Simulation summary

rev-vdW-DF2//r²SCAN+rVV10 predicts that ZrCl4 on bare alpha-Al2O3(1-102) (coverage 0.82 × 10¹⁴ cm⁻², molecular state) (remark: not checked against measurements) has an adsorption energy (negative if bound) of -3.21 eV.

RPBE//rev-vdW-DF2 gives SiF3N(CH3)2 adsorbed on Si-terminated ZrSi2(021) (axes c < a < b) (remark: the same calculation in rev-vdW-DF2 missed its lab check) an adsorption energy (negative if bound) of 0.21 eV and a formation energy (against CH4(g), NH3(g), SiH4(g), HF(g) and H2(g)) of -1.43 eV.

RPBE//rev-vdW-DF2 predicts that N2H4 adsorbed on the Ru(10-15) surface precovered with 8.9 × 10^14 O atoms/cm² (slab cell with a surface area of 1.35 nm²) (remark: the same calculation in rev-vdW-DF2 missed its lab check on clean surfaces; the layer rearranges into a higher form than its reference, and a lower one may exist; the search may have missed a lower arrangement of the layer) has an adsorption energy (negative if bound) of -1.14 eV and a change in adsorption energy from the clean surface (positive if weaker) of 0.05 eV.

optB88-vdW//rev-vdW-DF2 gives Al(CH3)2Cl* on Al/Co-terminated CoAl(110) precovered with 6.6 Cl*/nm² (slab cell with a surface area of 0.91 nm²) (remark: the same calculation in rev-vdW-DF2 missed its lab check on clean surfaces; an adsorbed state may be short-lived) an adsorption energy (negative if bound) of -0.32 eV.

optB88-vdW//rev-vdW-DF2 gives Co(iPr-amd)2 adsorbed on Co/Si-terminated CoSi(100) precovered with 2.6 CH3 per nm² (1.56 nm² cell, iPr-amd: N,N'-diisopropylacetamidinate) (remark: the same calculation in rev-vdW-DF2 missed its lab check on clean surfaces; a bond is so stretched that an adsorbate may be little more than its pieces) an adsorption energy (negative if bound) of -3.55 eV.

RPBE//rev-vdW-DF2 predicts that SiH3N(CH3)2/C54-TiSi2(111) (Si termination, CH3 precoverage 8.8 nm⁻²) (slab cell with a surface area of 1.36 nm²) (remark: the same calculation in rev-vdW-DF2 missed its lab check on clean surfaces; the surface itself rearranges; an adsorbed state may be short-lived; it may split as it lands; may include a further rebuilding of the surface) has an adsorption energy (negative if bound) of 0.22 eV.

r²SCAN+rVV10 gives adsorbed CHF3 on Si(111):Cl with every surface Si site bearing one Cl (coverage 0.87 × 10¹⁴ cm⁻², molecular state) (remark: not checked against measurements) an adsorption energy (negative if bound) of -0.17 eV.

optB88-vdW//rev-vdW-DF2 gives CH3 adsorbed on Ni-terminated δ-Ni2Si(100) (axes b < a < c) precovered with 2.9 CH2CHCH2 per nm² (slab cell with a surface area of 1.05 nm²) (remark: the same calculation in rev-vdW-DF2 missed its lab check on clean surfaces) an adsorption energy (negative if bound) of -1.97 eV and a change in adsorption energy from the clean surface (positive if weaker) of 0.14 eV.